DFT results

Within HSE06 ΔSCF on r2SCAN geometries, substitutional Ga on the Al site adjacent to substitutional La on the Al site in alpha-aluminum oxide (space group R-3c) (charge 0, atom: Ga with 6 O at 1.88 to 2.07 Å, part of the defect) (remark: such values missed their lab check, which had only other elements) is found to have a Ga 2p BE shift referenced to the gallium-on-aluminum defect with charge 0 of -0.12 eV.